We ran DFT (r2SCAN) on Pt7Co5 [Cm] and found that its cell volume per atom is 13.8 Å3/atom.

When a H interstitial in CoTaAs [Pnma] is calculated with DFT (r2SCAN) (remark: in a cell of 24 atoms), the binding energy E_b of one inserted H atom is -0.84 eV and the relaxation volume Ω_rel of an interstitial hydrogen atom is 2.8 Å3.

We ran DFT (r2SCAN) on RaGeO3 [R-3m] and found that its shear modulus G is 73 GPa and its Young's modulus E is 182 GPa.

We ran DFT (r2SCAN) on the (100) surface of TaSiAs [Pnma] and found that its work function is 4.86 eV.

We ran r2SCAN+rVV10 on ordered Cd0.75Zn0.25Te0.5Se0.5 [Pmn2_1] and found that its net magnetic moment μ is 0.00 μB/atom.

When WLi3Cs2As3Se [P2_1/c] is calculated with DFT (r2SCAN), the net magnetic moment μ is 0.00 μB/atom.

We ran r2SCAN+rVV10 on Cs2Cd2AsBr3 [P-4m2] and found that its cell volume per atom is 35.0 Å3/atom.

When La2NaSb3O11 [Pn-3] is calculated with DFT (r2SCAN), the incompressibility is 125 GPa.

When a H interstitial in Te4S5 [C2] is calculated with the study of a defect (r2SCAN+rVV10, against HSE06's band edges), the E_form (mid-gap Fermi level, growth conditions favoring the defect) is 1.38 eV.

We ran the study of adsorption in HSE06 (starting from r2SCAN's structures) on GaPdLa(1 0 1) [Pnma] and found that its HSE06 adsorption energy of H is -0.61 eV, its CO adsorption energy (HSE06) is -1.22 eV and its HSE06 adsorption energy difference E_ads(H) − E_ads(CO) is 0.61 eV.

We ran DFT (r2SCAN) on Pt4Zr3 [R-3] and found that its cell volume per atom is 18.2 Å3/atom.

We ran an optimally tuned hybrid with spin-orbit coupling on ZnCl2 [P4_2/mnm] and found that its calculated energy band gap is 5.98 eV.

We ran DFT-PBEsol on the (111) surface of Ta4Ni4In3Ga [P-43m] (no spin) (remark: may be polar) and found that its surface formation energy is 2.19 J m-2.

We ran hybrid DFT (HSE06) on WN18 [P-3] and found that its calculated minimum vertical gap between the valence and conduction bands is 2.73 eV and its calculated band gap including spin-orbit coupling is 2.66 eV.

When Mg3SiTe [R-3m] is calculated with r2SCAN+rVV10, the formation energy is -0.50 eV/atom.

When Li15CuAl16O32 [R-3m] is calculated with hybrid DFT (HSE06), the net magnetic moment μ is 0.00 μB/atom.